DFT results

gas-phase reaction WCl3(OH)3 → WCl2(OH)3 + Cl | a collision-limit estimate on PBE0-D3(BJ) (remark: not checked against measurements) | log10 of the upper limit to the high-pressure-limit rate constant (s⁻¹) at 200 °C: -9.5 | log10 of the upper limit to the high-pressure-limit rate constant (s⁻¹) at 300 °C: -4.9 | log10 of the upper limit to the high-pressure-limit rate constant (s⁻¹) at 400 °C: -1.6
gas-phase reaction Hf(NMe2)3(acac) → Hf(NMe2)3 + acac, acac: acetylacetonato | a collision-limit estimate on PBE0-D3(BJ) (remark: not checked against measurements) | log10 of the upper limit to the high-pressure-limit rate constant (s⁻¹) at 200 °C: -35.1 | log10 of the upper limit to the high-pressure-limit rate constant (s⁻¹) at 300 °C: -25.3 | log10 of the upper limit to the high-pressure-limit rate constant (s⁻¹) at 400 °C: -18.4
gas-phase reaction TaCl4(NHEt) → TaCl4 + NHEt | a collision-limit estimate on CCSD(T)//PBE0-D3(BJ) (remark: not checked against measurements) | log10 of the upper limit to the high-pressure-limit rate constant (s⁻¹) at 200 °C: -18.2 | log10 of the upper limit to the high-pressure-limit rate constant (s⁻¹) at 300 °C: -11.6 | log10 of the upper limit to the high-pressure-limit rate constant (s⁻¹) at 400 °C: -7.0
the gas-phase reaction Te(iPr)2 → Te(iPr) + iPr | a collision-limit estimate on CCSD(T)//PBE0-D3(BJ) (remark: not checked against measurements) | log10 of the upper limit to the high-pressure-limit rate constant (s⁻¹) at 200 °C: -3.1 | log10 of the upper limit to the high-pressure-limit rate constant (s⁻¹) at 300 °C: 1.0 | log10 of the upper limit to the high-pressure-limit rate constant (s⁻¹) at 400 °C: 3.9
gas-phase reaction HfF(OH)3 → HfF(OH)2 + OH | a collision-limit estimate on r2SCAN-D4//PBE0-D3(BJ) (remark: not checked against measurements) | log10 of the upper limit to the high-pressure-limit rate constant (s⁻¹) at 200 °C: -40.9 | log10 of the upper limit to the high-pressure-limit rate constant (s⁻¹) at 300 °C: -30.8 | log10 of the upper limit to the high-pressure-limit rate constant (s⁻¹) at 400 °C: -23.8
gas-phase reaction Co(C2H4)(CO)2(NO) → Co(CO)2(NO) + C2H4 | a collision-limit estimate on ωB97M(2)//PBE0-D3(BJ) (remark: not checked against measurements; the functionals disagree widely; far from the other functionals) | log10 of the upper limit to the high-pressure-limit rate constant (s⁻¹) at 200 °C: -3.5 | log10 of the upper limit to the high-pressure-limit rate constant (s⁻¹) at 300 °C: 0.4 | log10 of the upper limit to the high-pressure-limit rate constant (s⁻¹) at 400 °C: 3.0
gas-phase reaction InBr3(AsH3) → InBr3 + AsH3 | a collision-limit estimate on ωB97M-V//PBE0-D3(BJ) (remark: not checked against measurements) | log10 of the upper limit to the high-pressure-limit rate constant (s⁻¹) at 200 °C: 11.6 | log10 of the upper limit to the high-pressure-limit rate constant (s⁻¹) at 300 °C: 12.5
the gas-phase reaction [GaMe2(vinyl)]2 → 2 GaMe2(vinyl) | a collision-limit estimate on ωB97M(2)//PBE0-D3(BJ) (remark: not checked against measurements; at the collision or kT/h limit) | log10 of the upper limit to the high-pressure-limit rate constant (s⁻¹) at 200 °C: 13.0
gas-phase reaction NbF4(NiPr2) → NbF4 + NiPr2 | a collision-limit estimate on ωB97M-V//PBE0-D3(BJ) (remark: not checked against measurements) | log10 of the upper limit to the high-pressure-limit rate constant (s⁻¹) at 200 °C: -12.4 | log10 of the upper limit to the high-pressure-limit rate constant (s⁻¹) at 300 °C: -6.8 | log10 of the upper limit to the high-pressure-limit rate constant (s⁻¹) at 400 °C: -2.8
gas-phase reaction AlHCl2 → AlCl2 + H | a collision-limit estimate on ωB97M(2)//PBE0-D3(BJ) (remark: not checked against measurements) | log10 of the upper limit to the high-pressure-limit rate constant (s⁻¹) at 200 °C: -22.2 | log10 of the upper limit to the high-pressure-limit rate constant (s⁻¹) at 300 °C: -15.4 | log10 of the upper limit to the high-pressure-limit rate constant (s⁻¹) at 400 °C: -10.6
the gas-phase reaction NH2F → NHF + H | a collision-limit estimate on PBE0-D3(BJ) (remark: not checked against measurements) | log10 of the upper limit to the high-pressure-limit rate constant (s⁻¹) at 200 °C: -23.3 | log10 of the upper limit to the high-pressure-limit rate constant (s⁻¹) at 300 °C: -16.3 | log10 of the upper limit to the high-pressure-limit rate constant (s⁻¹) at 400 °C: -11.3
gas-phase reaction Ir(acnac)3 → Ir(acnac)2 + acnac, acnac: 4-methylamino-3-penten-2-onato | a collision-limit estimate on ωB97M-V//PBE0-D3(BJ) (remark: not checked against measurements) | log10 of the upper limit to the high-pressure-limit rate constant (s⁻¹) at 200 °C: -13.1 | log10 of the upper limit to the high-pressure-limit rate constant (s⁻¹) at 300 °C: -7.0 | log10 of the upper limit to the high-pressure-limit rate constant (s⁻¹) at 400 °C: -2.7
gas-phase reaction LaCl3(NMe3) → LaCl3 + NMe3 | a collision-limit estimate on r2SCAN-D4//PBE0-D3(BJ) (remark: not checked against measurements) | log10 of the upper limit to the high-pressure-limit rate constant (s⁻¹) at 200 °C: 4.0 | log10 of the upper limit to the high-pressure-limit rate constant (s⁻¹) at 300 °C: 6.6 | log10 of the upper limit to the high-pressure-limit rate constant (s⁻¹) at 400 °C: 8.4
gas-phase reaction BiH2(NEtMe) → BiH2 + NEtMe | a collision-limit estimate on ωB97M-V//PBE0-D3(BJ) (remark: not checked against measurements) | log10 of the upper limit to the high-pressure-limit rate constant (s⁻¹) at 200 °C: 1.4 | log10 of the upper limit to the high-pressure-limit rate constant (s⁻¹) at 300 °C: 4.3 | log10 of the upper limit to the high-pressure-limit rate constant (s⁻¹) at 400 °C: 6.4
gas-phase reaction Pd(Me-amd)2 → Pd(Me-amd) + Me-amd, Me-amd: N,N'-dimethylacetamidinato | a collision-limit estimate on ωB97M-V//PBE0-D3(BJ) (remark: not checked against measurements; unsure, as CCSD(T) disagrees) | log10 of the upper limit to the high-pressure-limit rate constant (s⁻¹) at 200 °C: -13.5 | log10 of the upper limit to the high-pressure-limit rate constant (s⁻¹) at 300 °C: -7.3 | log10 of the upper limit to the high-pressure-limit rate constant (s⁻¹) at 400 °C: -3.0
gas-phase reaction [BH2(NH2)]2 → 2 BH2(NH2) | a collision-limit estimate on PBE0-D3(BJ) (remark: not checked against measurements) | log10 of the upper limit to the high-pressure-limit rate constant (s⁻¹) at 200 °C: 10.3 | log10 of the upper limit to the high-pressure-limit rate constant (s⁻¹) at 300 °C: 11.8 | log10 of the upper limit to the high-pressure-limit rate constant (s⁻¹) at 400 °C: 12.9
the gas-phase reaction Sn(SiH3)Cl3 → Sn(SiH3)Cl2 + Cl | a collision-limit estimate on r2SCAN-D4//PBE0-D3(BJ) (remark: not checked against measurements) | log10 of the upper limit to the high-pressure-limit rate constant (s⁻¹) at 200 °C: -21.5 | log10 of the upper limit to the high-pressure-limit rate constant (s⁻¹) at 300 °C: -14.7 | log10 of the upper limit to the high-pressure-limit rate constant (s⁻¹) at 400 °C: -9.9
gas-phase reaction [ZrF4]2 → 2 ZrF4 | a collision-limit estimate on ωB97M(2)//PBE0-D3(BJ) (remark: not checked against measurements) | log10 of the upper limit to the high-pressure-limit rate constant (s⁻¹) at 200 °C: 6.6 | log10 of the upper limit to the high-pressure-limit rate constant (s⁻¹) at 300 °C: 8.5 | log10 of the upper limit to the high-pressure-limit rate constant (s⁻¹) at 400 °C: 9.9
gas-phase reaction TaO(NH2)3 → TaO(NH2)2 + NH2 | a collision-limit estimate on CCSD(T)//PBE0-D3(BJ) (remark: not checked against measurements; a structure keeps a stray imaginary mode) | log10 of the upper limit to the high-pressure-limit rate constant (s⁻¹) at 200 °C: -28.5 | log10 of the upper limit to the high-pressure-limit rate constant (s⁻¹) at 300 °C: -20.4 | log10 of the upper limit to the high-pressure-limit rate constant (s⁻¹) at 400 °C: -14.8
gas-phase reaction HfCl3(OEt) → HfCl2(OEt) + Cl | a collision-limit estimate on ωB97M-V//PBE0-D3(BJ) (remark: not checked against measurements) | log10 of the upper limit to the high-pressure-limit rate constant (s⁻¹) at 200 °C: -38.9 | log10 of the upper limit to the high-pressure-limit rate constant (s⁻¹) at 300 °C: -29.1 | log10 of the upper limit to the high-pressure-limit rate constant (s⁻¹) at 400 °C: -22.2
gas-phase reaction Zr(MeCp)Me3 → Zr(MeCp)Me2 + Me | a collision-limit estimate on PBE0-D3(BJ) (remark: not checked against measurements) | log10 of the upper limit to the high-pressure-limit rate constant (s⁻¹) at 200 °C: -13.8 | log10 of the upper limit to the high-pressure-limit rate constant (s⁻¹) at 300 °C: -8.2 | log10 of the upper limit to the high-pressure-limit rate constant (s⁻¹) at 400 °C: -4.3
gas-phase reaction AlMe2(GeH3) → AlMe2 + GeH3 | a collision-limit estimate on ωB97M-V//PBE0-D3(BJ) (remark: not checked against measurements) | log10 of the upper limit to the high-pressure-limit rate constant (s⁻¹) at 200 °C: -15.5 | log10 of the upper limit to the high-pressure-limit rate constant (s⁻¹) at 300 °C: -9.9 | log10 of the upper limit to the high-pressure-limit rate constant (s⁻¹) at 400 °C: -6.0
the gas-phase reaction BCpCl2 → BCl2 + Cp | a collision-limit estimate on CCSD(T)//PBE0-D3(BJ) (remark: not checked against measurements) | log10 of the upper limit to the high-pressure-limit rate constant (s⁻¹) at 200 °C: -20.2 | log10 of the upper limit to the high-pressure-limit rate constant (s⁻¹) at 300 °C: -13.3 | log10 of the upper limit to the high-pressure-limit rate constant (s⁻¹) at 400 °C: -8.4
gas-phase reaction RhBr3 → RhBr2 + Br | a collision-limit estimate on ωB97M(2)//PBE0-D3(BJ) (remark: not checked against measurements; a ground state's spin is unsure) | log10 of the upper limit to the high-pressure-limit rate constant (s⁻¹) at 200 °C: -5.1 | log10 of the upper limit to the high-pressure-limit rate constant (s⁻¹) at 300 °C: -1.4 | log10 of the upper limit to the high-pressure-limit rate constant (s⁻¹) at 400 °C: 1.2